| Formula | Functional | Remark | Relative energy vs. the C2221 polymorph [meV per atom] |
|---|---|---|---|
| stishovite (silicon dioxide) | PBE+D3(BJ) | doubtful: it includes the strain energy of another functional's geometry | -104.6 |